DFT results

compound	symmetry	case	theory	remark	result
monoclinic ZrO2	P21/c	vanadium (V, which isn't a vacancy) on Zr's site, charge 0, spin 1/2, about C1 symmetry	r2SCAN on HSE06 geometries	-	spin population summed over all O atoms -0.02 electrons; spin population summed over all V atoms 1.00 electrons; spin population summed over all Zr atoms 0.02 electrons
antiferrodistortive strontium titanium trioxide	-	Pt substituting for Ti, -1 charge state, S = 1/2, symmetry close to C1	r2SCAN on HSE06 geometries	some of the distortion may be the host's own	spin population summed over all O atoms 0.27 electrons; spin population summed over all Pt atoms 0.56 electrons; spin population summed over all Sr atoms -0.01 electrons; spin population summed over all Ti atoms 0.17 electrons
cassiterite (tin(IV) oxide)	-	Pt substituting for Sn, charge +1, spin 1/2, about D2h symmetry	r2SCAN on HSE06 geometries	-	spin population summed over all O atoms 0.61 electrons; spin population summed over all Pt atoms 0.40 electrons; spin population summed over all Sn atoms -0.01 electrons
rutile TiO2	P42/mnm	Pt on Ti's site, charge -1, spin 1/2, about D2h symmetry	PBEsol on HSE06 geometries	-	spin population summed over all O atoms 0.14 electrons; spin population summed over all Pt atoms 0.31 electrons; spin population summed over all Ti atoms 0.55 electrons
quartz (silicon(IV) oxide)	#154	complex of a native O interstitial and Zr substituting for Si, -1 charge state, S = 1/2, symmetry close to C1	DD-PBE0 on HSE06 geometries	-	spin population summed over all O atoms 1.04 electrons; spin population summed over all Si atoms -0.02 electrons; spin population summed over all Zr atoms -0.03 electrons
zircon-type ZrSiO$_{4}$	-	P substituting for Si, -2 charge state, S = 1/2, symmetry close to C1	DD-PBE0 on HSE06 geometries	this charge is never the stable one	spin population summed over all O atoms 0.37 electrons; spin population summed over all P atoms 0.49 electrons; spin population summed over all Si atoms 0.04 electrons; spin population summed over all Zr atoms 0.09 electrons
wurtzite zinc monoxide	-	Re substituting for Zn, spin-3/2 center with charge +2, near-Cs symmetry	DD-PBE0 on HSE06 geometries	-	spin population summed over all O atoms 0.66 electrons; spin population summed over all Re atoms 2.23 electrons; spin population summed over all Zn atoms 0.11 electrons